Simulation summary

[RPBE//rev-vdW-DF2] cyclo-C(CH2CH3)(SiI3)CHCHCHCH adsorbed on the Ni/Si-terminated NiSi(111) surface (remark: the same calculation in rev-vdW-DF2 missed its lab check): adsorption energy E_ads (negative = bound) = -0.12 eV, E_f (vs. CH4(g), SiH4(g), HI(g), H2(g)) = 6.45 eV
[RPBE//rev-vdW-DF2] reaction 17 NiSi(s) + Ni(tmeda)Cl2(g) → 9 Ni2Si(s) + 1/2 Si3N4(s) + 6 SiC(s) + 1/2 SiCl4(g) + 8 H2(g), tmeda: tetramethylethylenediamine (remark: this method missed its lab check, putting depositions too far uphill): ZPE-uncorrected reaction energy (electronic energies only) = -2.18 eV, ΔG_rxn (200 °C, each gas at 1 bar) = -8.14 eV, ΔG_rxn (300 °C, each gas at 1 bar) = -9.02 eV, ΔG_rxn (400 °C, each gas at 1 bar) = -9.89 eV
[r²SCAN on HSE06 geometries] rutile GeO2 (P4_2/mnm, No. 136), O-site vacancy, charge +1, spin 1/2, about C2v symmetry, nucleus: Ge with 6 O at 1.87 to 1.95 Å, 3.41 Å from the atom with the most spin (remark: this charge is never the stable one; the isotropic part lacks core polarization): a_iso(⁷³Ge) = -38.5 MHz, anisotropic ⁷³Ge hyperfine coupling constant b (A∥ = a + 2b) = -1.32 MHz
[r²SCAN] AlN, H interstitial defect, charge -1, C3v symmetry, atom: the defect's H, with 3 Al as neighbours: on-site IFC along the stiffest principal axis (rest of the lattice fixed) = 10.6 eV/Å², middle eigenvalue of the on-site force-constant matrix with all other atoms held fixed = 10.6 eV/Å², self-force constant along the softest principal axis with the rest of the lattice frozen = 6.83 eV/Å², decrease in harmonic zero-point energy on replacing hydrogen with deuterium = 85 meV
[binary-encounter-Bethe (BEB) theory on Hartree-Fock orbitals with an ωB97M-V threshold] gaseous GeMe3(NSi2H6), name: (disilylamino)trimethylgermane (remark: not checked against measurements): total electron-impact ionization cross section Q_ion(10 eV) = 0.166 Å², total electron-impact ionization cross section Q_ion(12 eV) = 0.570 Å², total electron-impact ionization cross section Q_ion(15 eV) = 2.53 Å², total electron-impact ionization cross section Q_ion(20 eV) = 7.75 Å², total electron-impact ionization cross section Q_ion(30 eV) = 15.2 Å², total electron-impact ionization cross section Q_ion(50 eV) = 20.8 Å²
[ωB97X-D3(BJ)] transition state of the gas-phase oxidative addition Ir(acac)(cod) + NH3 → IrH(acac)(NH2)(cod), singlet path; acac: acetylacetonate, cod: 1,5-cyclooctadiene: r(N–H) for the bond being broken = 1.50 angstrom, MBO(N–H) for the breaking bond = 0.37, Ir···N separation in the nascent bond = 2.08 angstrom, MBO(Ir···N) for the bond being formed = 0.63, Ir···H separation in the nascent bond = 1.62 angstrom, MBO(Ir···H) for the bond being formed = 0.59
[r²SCAN + T-matrix and Boltzmann transport] zinc blende SiC, Ga at the C position, charge +2, 3 unpaired electrons, no free-carrier scattering, 1e20 defects/cm³ (remark: this method missed its lab check on dopants that give free carriers; the defect's scattering is probably a little low; leaves out scattering by the defect's spin or reorientation): mean phonon-defect scattering rate τ⁻¹ at 2 THz from the force-constant perturbation VK alone = 0.20 ns⁻¹, mean phonon-defect scattering rate τ⁻¹ at 3 THz from the force-constant perturbation VK alone = 1.1 ns⁻¹, mean phonon-defect scattering rate τ⁻¹ at 4 THz from the force-constant perturbation VK alone = 4.1 ns⁻¹, mean phonon-defect scattering rate τ⁻¹ at 6 THz from the force-constant perturbation VK alone = 84 ns⁻¹, mean phonon-defect scattering rate τ⁻¹ at 8 THz from the force-constant perturbation VK alone = 160 ns⁻¹, mean phonon-defect scattering rate τ⁻¹ at 12 THz from the force-constant perturbation VK alone = 100 ns⁻¹
[HSE] zinc blende CdS, Co at the Cd position: distance between Co and its nearest neighbor S in the 0 charge state = 2.38 angstrom, Co displacement from the ideal lattice site, charge state 0 = 0.02 angstrom
[LAK ΔSCF on r²SCAN geometries] amorphous In-Zn oxide (In:Zn = 1:3), Zn atom (neighbours O at 1.88, 1.90 and 2.39 Å; H at 1.75 Å; nearest metal Zn at 2.70 Å; 1.75 Å from the defect) at an O vacancy holding one H (charge +1; as H on metal; the missing O was bonded to 2 In and 2 Zn; nearest metals In at 2.1 Å, Zn at 2.2 Å, In at 2.5 Å, Zn at 2.7 Å and Zn at 2.7 Å) (remark: not checked against measurements; a learned potential made the glass; without the cell's charged background, about 0.2 eV higher per unit of positive charge): core-electron binding energy shift ΔCEBE of Zn 2p from the Zn mean in the defect-free film = 1.06 eV
[r²SCAN] amorphous multicomponent oxide with In, Ga and Zn cations in a mole ratio of 1:3:6, O atom (bonded to 1 In, 2 Ga and 1 Zn; 2.46 Å from the defect) at an O vacancy holding one H (charge +1; as H on metal; the missing O was bonded to 2 In, 1 Ga and 1 Zn; nearest metals In at 1.8 Å, Zn at 2.2 Å, Ga at 2.2 Å, In at 2.5 Å and Zn at 3.4 Å) (remark: not checked against measurements; a learned potential made the glass; includes a lasting rearrangement of the glass; without the cell's charged background, about 0.2 eV higher per unit of positive charge; with the core hole its sign may differ): ΔEB(O 1s, initial state) with respect to the pristine-film O average = 0.36 eV, initial-state O 1s core-level binding energy shift relative to the same atom in the defect-free structure = 0.46 eV
[r²SCAN] diamond cubic Si (Fd-3m), N on Si's site next to interstitial N, charge 0, C2 symmetry, local vibrational mode: the 2nd highest of 4, shared by the defect's N and N: harmonic wavenumber shift Δν for double ¹⁵N-for-¹⁴N substitution of the defect's two nitrogen atoms = -20.1 cm^-1, Δω_harm (²⁸Si→³⁰Si, one Si at 1.77 Å from defect N) = -3.6 cm^-1
[GGA-PBEsol] GaAs (F-43m, No. 216), in biaxial tension in (110), equal strains in the plane, free along its normal: mean in-plane Cauchy stress at a biaxial strain of 12% = 11.1 GPa, mean in-plane Cauchy stress at a biaxial strain of 14% = 11.7 GPa, mean in-plane Cauchy stress at a biaxial strain of 16% = 12.0 GPa, mean in-plane Cauchy stress at a biaxial strain of 18% = 12.0 GPa, mean in-plane Cauchy stress at a biaxial strain of 20% = 11.8 GPa
[rev-vdW-DF2] N2H4(ads) on Ru(0001) with an initial EtCp coverage of 1.9 per nm², 1.59 nm² cell: shortest adsorbate-to-substrate N–Ru bond distance = 2.20 angstrom, nitrogen–hydrogen bond length in the adsorbate = 1.03 angstrom, N-N bond length of the adsorbed species = 1.47 angstrom
[transition-state theory on optB88-vdW//r²SCAN+rVV10] a-SiO2 with an OH site density of 4.1 sites/nm², H2O adsorbed on a full inhibitor layer of 1,2,4-triazole (bound by triazole + OH* → C2H2N3* + H2O; 3.4 per nm²), 1.45 nm² cell, gas at 10 Pa (remark: r2SCAN+rVV10 missed its lab check on layers' densities and losses; one patch of a glass that a learned potential made; the slab has a lower form): log10 of the equilibrium fractional coverage of the molecular (non-dissociated) precursor state at 250 °C, ignoring its reactions = -7.4
[r²SCAN+rVV10] antiparallel bilayer of SnSe2 on ZrSe2 in AbC CbA stacking, sites lettered from the bottom, anions in capitals, strained to a common lattice (remark: not checked against measurements): total energy relative to the AbC AcB stacking = 79.29 meV per unit cell, vdW gap d_vdW (atomic plane to atomic plane) = 3.748 angstrom, electrostatic potential jump from the vacuum below to the vacuum above = 78.6 mV
[DD-RSH-CAM] 2H-MoSe2, Ga at the Mo position (remark: this method missed its lab check): most positive stable charge state = 0.00 e, lowest thermodynamically stable charge state = -2 e
[HISS] monoclinic HfO2 (P2_1/c, No. 14), Os at the Hf position, net spin 1 μB at charge -3 and 0 μB at charge -4, in a metastable form at charge -3 (remark: one charge is never the lowest (negative U); the host also self-traps holes; such values missed their lab check): full width at half maximum of the emission band at 0 K for hole capture at charge -4 = 0.51 eV
[r²SCAN + spin-orbit coupling] LaIn3 (Pm-3m, No. 221), r2SCAN structure: vF (Fermi-surface average) = 8.48 ×10⁵ m/s
[GGA-PBEsol] wurtzite GaN co-doped with Zn (6.25% of cation sites) and W (2.08% of cation sites), stress-free, one quasi-random Ga44Zn3WN48 cell, single domain (remark: the same calculation in r2SCAN+rVV10 missed its lab check): piezoelectric tensor component d33 = 2.9 pm/V, piezoelectric tensor component d31 = -1.6 pm/V, piezoelectric tensor component d15 = -3.1 pm/V, d33,f of a substrate-clamped film along the c axis = 2.10 pm/V
[r²SCAN] regular Si-Si bond with added 2 H near the interface of nitrided SiO2 on Si(001), 1.2 Å into the Si from interface 1 (remark: one site in one model; shallow levels aren't counted): stable charge state throughout the Si band gap = 0.00 e
[optB88-vdW//rev-vdW-DF2] dissociation of adsorbed SiH3OC(CF3)(CHC(CF3)(O)) into adsorbed SiH2OC(CF3)(CHC(CF3)(O)) and an adsorbed H atom on the (111) surface of Ir (remark: the same calculation in rev-vdW-DF2 missed its lab check; the path may rise further; it probably has a faster way to split; only an estimate, as no saddle converged): energy barrier for the surface reaction from the adsorbed initial state = 0.08 eV, transition-state energy relative to the gas-phase reactant = -0.24 eV
[LAK on r²SCAN geometries] amorphous In-Zn oxide (In:Zn = 1:2), Zn atom (bonded to 5 O; 3.74 Å from the defect) at an O vacancy holding one H (charge +1; as H on metal; the missing O was bonded to 2 In and 2 Zn; nearest metals Zn at 1.9 Å, In at 2.1 Å, In at 2.3 Å, Zn at 2.9 Å and Zn at 3.5 Å) (remark: such values missed their lab check; a learned potential made the glass): C_Q (e²qQ/h) of ⁶⁷Zn = 21.2 MHz
[HISS] N on O's site in amorphous In-Ga oxide (In:Ga = 3:1), at an O site originally bonded to Ga at 1.84 Å, Ga at 1.98 Å, In at 2.24 Å, In at 2.43 Å (remark: a learned potential made the glass; not checked against measurements, and a related check on crystals missed; a single hole may be bound too weakly; one site in one model): E_CBM - E(+1/0) = 0.53 eV, E_CBM - E(0/-1) = 0.84 eV, E(+1/0) - E_VBM = 2.72 eV, E(0/-1) - E_VBM = 2.41 eV
[B2GP-PLYP-D3(BJ)//ωB97X-D3(BJ)] gas-phase DEA reaction POBr + e⁻ → PO⁻ + Br (remark: not checked against measurements): thermochemical threshold at 0 K = 1.95 eV